Computed values

Within r²SCAN, an O atom (bonded to 1 In and 3 Zn; 3.10 Å from the defect) at an O vacancy holding two H (charge +2; as one H on metal and a hydroxyl; the missing O was bonded to 3 In; nearest metals In at 2.1 Å, In at 2.2 Å, In at 2.9 Å, Zn at 3.5 Å and In at 3.6 Å) in amorphous indium-zinc oxide (1:5 In:Zn) (remark: not checked against measurements; a learned potential made the glass; without the cell's charged background, about 0.2 eV higher per unit of positive charge; with the core hole its sign may differ) is found to have an O 1s BE shift (initial state only) vs. mean O BE of the defect-free film of 0.30 eV and an initial-state chemical shift of the O 1s XPS binding energy from the same atom's defect-free value of 0.01 eV. An O atom (bonded to 2 Ga and 1 Zn; 3.16 Å from the defect) at interstitial H (charge -1; as H on metal; nearest metals Zn at 1.7 Å, Zn at 1.8 Å, Zn at 2.9 Å, In at 3.0 Å and Ga at 3.6 Å) in a-InGaZnO$_{4}$ at a low density of 5.24 g/cm³ was studied in r²SCAN (remark: not checked against measurements; a learned potential made the glass; usually not the lowest form at this charge; includes a lasting rearrangement of the glass; without the cell's charged background, about 0.2 eV higher per unit of positive charge; with the core hole its sign may differ), where its O 1s BE shift (initial state only) vs. mean O BE of the defect-free film equals -0.01 eV and its initial-state chemical shift of the O 1s XPS binding energy from the same atom's defect-free value equals 0.28 eV. An O atom (bonded to 3 In and 1 Zn; 2.80 Å from the defect) at interstitial H (charge -1; as H on metal; nearest metals Zn at 1.8 Å, In at 2.0 Å, In at 2.1 Å, Zn at 3.2 Å and In at 3.3 Å) in amorphous In-Ga-Zn-O (In:Ga:Zn = 10:1:1) was studied in r²SCAN (remark: not checked against measurements; a learned potential made the glass; usually not the lowest form at this charge; without the cell's charged background, about 0.2 eV higher per unit of positive charge; with the core hole its sign may differ), where its O 1s BE shift (initial state only) vs. mean O BE of the defect-free film equals 0.04 eV and its initial-state chemical shift of the O 1s XPS binding energy from the same atom's defect-free value equals 0.10 eV. An O atom (bonded to 4 Zn; 3.58 Å from the defect) at an O vacancy (charge 0; the missing O was bonded to 1 In and 3 Zn; nearest metals Zn at 1.7 Å, In at 1.9 Å, Zn at 2.1 Å, Zn at 2.4 Å and Zn at 3.2 Å) in amorphous In-Zn oxide (In:Zn = 1:3) was studied in r²SCAN (remark: not checked against measurements; a learned potential made the glass; it may ionize in a larger cell; with the core hole its sign may differ), where its O 1s BE shift (initial state only) vs. mean O BE of the defect-free film equals -0.24 eV and its initial-state chemical shift of the O 1s XPS binding energy from the same atom's defect-free value equals 0.06 eV.